[HSE06 on r2SCAN geometries] underdense amorphous InGaZnO₄ of density 5.24 g/cm³, Zn atom (bonded to 4 O at 1.89 to 2.22 Å), sample 3, generated by quenching, no defect introduced (remark: such values missed their lab check; a learned potential made the glass): ⁶⁷Zn quadrupolar coupling constant C_Q = 37.1 MHz